HSE03 predicts that InN (space group F-43m) (+3% biaxial strain in the (111) plane) (remark: doubtful: the step to a band edge, which was taken from another method's bands, may not hold here) has a calculated bandgap energy of 0.0 eV. When unstrained InN (zincblende, F-43m) is measured, the band gap is 0.61 eV (direct).
PBE0 predicts that ScAlO3 (space group R3c) has a calculated bandgap energy of 7.5 eV.
GGA-PBE gives CsRu2O6 (space group Fd-3m) a calculated bandgap energy of 0.0 eV.
GW (G0W0@PBE) predicts that ZnCdTe2 (space group P-4m2) (biaxial ε∥ = +3.6%, (001) plane) has a calculated bandgap energy of 1.7 eV.
GGA-PBE predicts that InGaAl2O6 (space group Cm) has a calculated bandgap energy of 2.5 eV.
GGA-PBE gives In5GaP6 (space group Pm) (under uniaxial strain of -4.5% in the [010] direction) a calculated bandgap energy of 0.6 eV.
BLYP predicts that B8NAs4Sb3 (space group P3m1) has a calculated bandgap energy of 0.0 eV.
GGA-PBEsol predicts that InGaAlAs3 (space group Cm) (Cm order with 57% unlike pairs) has a calculated bandgap energy of 0.7 eV.